Calculated properties

1. Sr₂CoIrIn₄ (space group Amm2): r2SCAN+rVV10 formation energy -0.33 eV/atom
2. Sc₄InAlN₆ (space group Amm2): HSE06 hybrid DFT calculated E_gap 1.68 eV
3. BaRh₂Sn (space group R-3m), -1.5% strain applied along the [0001] axis: PET-OMAD-S (machine-learned potential) energy relative to the unstrained structure 1.379 meV per atom, applied uniaxial stress (σ > 0 for tension) -1.226 GPa
4. Y₂Pd₄SnSi₃ (space group Amm2), same cell size and shape as Y₂Mn₄SnSi₃: r2SCAN meta-GGA near-Fermi-level density of states (DOS, window half-width ≈ 0.2 eV) 0.587 states/eV per atom
5. Po₃TeSe₈ (space group C2): HSE06+D3(BJ) mean atomic volume 27.0 Å3/atom
6. Au₂InPd₂Sb (space group P-4m2): r2SCAN meta-GGA formation energy -0.19 eV/atom
7. TaNb₅As₂P₄ (space group P1): GGA-PBEsol polycrystalline shear modulus in the Voigt-Reuss-Hill approximation 112.0 GPa, Hill-averaged Young's modulus 282.2 GPa, max. Γ phonon freq. (computed cell) 400.9 cm-1, alloy formation enthalpy from the Fdd2 parent compounds Nb₃AsP₂ and Ta₃AsP₂ -0.925 meV per atom, isotropic Poisson ratio (VRH) 0.260, longitudinal sound velocity v_l (polycrystalline) 6.604 km s⁻¹
8. Mo₃RuN₄ (space group P-3m1): r2SCAN meta-GGA near-Fermi-level density of states (DOS, window half-width ≈ 0.2 eV) 0.634 states/eV per atom
9. Tl₅Br₃I₂ (space group C2/m): OFR2 (remark: doubtful: it includes the strain energy of another functional's geometry) formation energy -0.91 eV/atom
10. WZnAl₂ (space group I-4m2): HSE06 hybrid DFT mean atomic volume 14.6 Å3/atom
11. GeC (space group P-6m2): PET-OMat-S (machine-learned potential) energy difference ΔE with respect to the R3m phase 1199 meV per atom
12. CGe7 (space group Pmm2): GFN1-xTB (tight binding) mean atomic volume 21.1 Å3/atom